formula; space group; case; functional; Bader charge on I for defect charge state q = +1 [e]
ordered GeSe₀.₂₅S₀.₇₅; P1̄; I_{Se} center, an ordered alloy; r2SCAN+rVV10; -0.32